Q: What does r2SCAN meta-GGA give for BaAsPN4 (Cc, monoclinic)?
A: The ε(0) is 11.